Computed values

HSE06 predicts that potassium uranate (space group #139) has a conduction-band effective mass of 2.58 mₑ.
PET-OMat-S (machine-learned potential) gives Ca2ZnSn (space group Fm-3m) a formation energy of -0.52 eV atom⁻¹.
r2SCAN predicts that CuAl6 (space group I4/mmm) (-1.5% biaxial strain in the (001) plane) has an atomic volume of 14.9 Å3/atom.
revTPSS gives MgSc$_{2}$Co (space group #123) (remark: doubtful: the cell isn't fully relaxed) a near-Fermi-level density of states (DOS, window half-width ≈ 0.2 eV) of 0.584 states/eV per atom, a Fermi velocity averaged over the Fermi surface of 3.695 10⁵ m/s, a degree of spin polarisation around E$_{F}$ of 25.32 % and a highest spin moment of any atom of 0.930 μ_B.
GFN1-xTB (tight binding) gives SnSi$_{7}$C$_{2}$ (space group #8) ((001)-plane biaxial strain: +1.6%, cell clamped out of plane) (remark: doubtful: the gap is so narrow that the bands may be crossed or inverted) a calculated smallest direct gap of 0.247 eV.
r2SCAN predicts that Hf$_{2}$Zr$_{6}$ON (space group #139) has an atomic volume of 18.7 Å3/atom.
r2SCAN+rVV10 gives Ta3VRh2 (space group Fmm2) a near-Fermi-level density of states (DOS, window half-width ≈ 0.2 eV) of 0.784 states/eV per atom.
r2SCAN+D3(BJ) predicts that C$_{10}$H$_{16}$N$_{2}$O$_{3}$Te$_{4}$ (space group #15) (remark: doubtful: two programs disagree under rVV10) has a harmonic mean of the directional hole effective masses of 4.469 mₑ.